[a learned potential (on structures that it relaxed and DFT didn't)] Li4Pt5O12 (space group #15), ion: Li, by: interstitial, directions: 1: migration barrier for interstitial Li along the easiest path, by a learned potential = 0.23 eV